First-principles data

According to PBEsol, trigonal AsAlNSb (space group No. 156) (fixed InAlNSb cell) (remark: doubtful) has a ⟨vF⟩ of 7.273 10⁵ m/s.

At the LDA level, Ba2IrAu (space group R3m) (-2.4% biaxial strain in the (0001) plane) shows a ⟨vF⟩ of 2.411 10⁵ m/s, a strain-induced change in total energy of 16.35 meV atom⁻¹ and an average in-plane stress (σxx + σyy)/2 (tensile > 0) of -3.250 GPa.

According to BLYP, orthorhombic IrBa (space group No. 63) (remark: doubtful) has a ⟨vF⟩ of 3.968 10⁵ m/s.

According to r2SCAN, orthorhombic PdEu (space group No. 63) has a ⟨vF⟩ of 0.489 10⁵ m/s, a near-EF spin polarization of 95.86 % and a maximum local spin moment of 6.477 Bohr magnetons.

According to r2SCAN+D3(BJ)-ATM, hexagonal SnZnSr (space group No. 187) (remark: doubtful) has a ⟨vF⟩ of 4.393 10⁵ m/s.

At the HISS+SOC level, tetragonal AuNiAg2 (space group No. 123) (at a pressure of 1.5 GPa) shows a ⟨vF⟩ of 8.498 10⁵ m/s.

At the optB88-vdW level, BaSrRhGe (space group R3m) (-3% biaxial strain in the (0001) plane) (remark: doubtful) shows a ⟨vF⟩ of 2.572 10⁵ m/s.

According to PBEsol, tetragonal NiCaO2 (space group No. 123) (at a pressure of 4 GPa) (remark: doubtful) has a ⟨vF⟩ of 2.479 10⁵ m/s, a near-EF spin polarization of -48.86 % and a maximum local spin moment of 0.334 Bohr magnetons.

According to r2SCAN+SOC, rhombohedral IrLa2Ba (space group No. 166) (biaxially strained by -0.5% in the (0001) plane) (remark: doubtful) has a ⟨vF⟩ of 2.949 10⁵ m/s.

At the HSE03 level, tetragonal InCuSb (space group No. 107) (remark: doubtful) shows a ⟨vF⟩ of 11.40 10⁵ m/s.

At the PBEsol level, rhombohedral TlDySe2 (space group No. 166) shows a ⟨vF⟩ of 0.553 10⁵ m/s, a near-EF spin polarization of -95.63 % and a maximum local spin moment of 4.772 Bohr magnetons.

At the HISS level, CaIn2Sb (space group P4/mmm) (remark: doubtful) shows a ⟨vF⟩ of 8.022 10⁵ m/s.

According to PBEsol+SOC, L12 SnNi3 (space group No. 221) (biaxially strained by -0.5% in the (001) plane) has a ⟨vF⟩ of 1.453 10⁵ m/s.

According to r2SCAN, tetragonal NbSe (niobium monoselenide) (space group No. 129) (remark: doubtful) has a ⟨vF⟩ of 3.809 10⁵ m/s.

At the HSE06 level, tetragonal In2AsP (space group No. 123) (strained +0.75% in shear between [001] and [110]) (remark: doubtful) shows a ⟨vF⟩ of 7.865 10⁵ m/s.

According to HSE06, rhombohedral Ga (elemental gallium) (space group No. 166) (remark: doubtful) has a ⟨vF⟩ of 15.07 10⁵ m/s.

According to LDA, tetragonal SnHf2 (space group No. 139) (biaxially strained by +1.5% in the (001) plane) has a ⟨vF⟩ of 3.310 10⁵ m/s.

At the PBEsol level, cubic ZnCd (space group No. 221) (remark: doubtful) shows a ⟨vF⟩ of 13.17 10⁵ m/s.

According to PBEsol, tetragonal SnInMgSb (space group No. 99) (fixed MgInSnBi cell) has a ⟨vF⟩ of 9.082 10⁵ m/s.

According to PBEsol, anti-CdI2-type ditantalum carbide (biaxially strained by -1.5% in the (11-20) plane) (remark: doubtful) has a ⟨vF⟩ of 4.095 10⁵ m/s.

According to LDA, hexagonal PdS (palladium monosulfide) (space group No. 194) (biaxially strained by -1% in the (0001) plane) (remark: doubtful) has a ⟨vF⟩ of 3.520 10⁵ m/s.

According to r2SCAN, HfN (space group P63/mmc) (-1.5% uniaxial strain along [0001]) (remark: doubtful) has a ⟨vF⟩ of 5.173 10⁵ m/s.

According to HSE06, cubic ScBi (scandium monobismuthide) (space group No. 221) (remark: doubtful) has a ⟨vF⟩ of 3.939 10⁵ m/s.

At the PBEsol level, ErNiO2 (space group R-3m) (remark: not the ground state) shows a ⟨vF⟩ of 0.662 10⁵ m/s and a maximum local spin moment of 2.707 Bohr magnetons.